Calculated properties

Formula; Space group; Case; Method; Remark; Result
Ca3SiO5 (tricalcium silicate); P63mc, hexagonal; neutral Si vacancy (V_Si), 36-atom cell, μi = μi(pure element); r²SCAN+D3(BJ)-ATM; -; defect formation energy 14.73 eV
Zr2InC; R-3m; neutral In vacancy, 52-atom cell; r2SCAN meta-GGA; -; density of states within about 0.4 eV of the Fermi level 0.345 states/eV per atom
Co2WGe2; Fmmm; -; SevenNet-l3i5 (machine-learned potential); -; "elastic constant C11 164.2 GPa; elastic constant C12 356.1 GPa; elastic constant C13 182.0 GPa; elastic constant C33 281.4 GPa; elastic constant C44 5.19 GPa"
VMo2Se6; Cm, monoclinic; -; HSE06 hybrid DFT; -; largest spin moment on one atom 1.323 μB
In3Ga4As7; R3; neutral In interstitial, 28-atom cell, from the pure elements; HSE06 hybrid DFT; doubtful: it includes the strain energy of another functional's geometry; defect formation energy 3.39 eV
GaCrAg2F8; Cmmm, orthorhombic; (010)-oriented surface, 11.4 Å thick film; DFT-LDA; -; net moment 0.25 μB per atom
CaAl2Si2-type Mg2BaAs2; -; (11-20)-oriented surface, 13.4 Å thick film; r²SCAN+rVV10; -; electron affinity 2.53 eV
CoCl3; P-31m; sheet, 1 layer; HSE06 hybrid DFT; -; calculated band gap 3.54 eV